DFT results

When orthorhombic silica(110) [C222$_{1}$, orthorhombic] (8.8 Å film) is calculated with SCAN, the theoretical E$_{g}$ is 3.30 eV. In the lab, bulk SiO2 (hexagonal, P3121) shows a band gap of 8.9 eV (direct).

We ran PBEsol on cubic magnesium cobalt sulfide [Fd$\bar{3}$m, cubic] and found that its theoretical E$_{g}$ is 0.69 eV.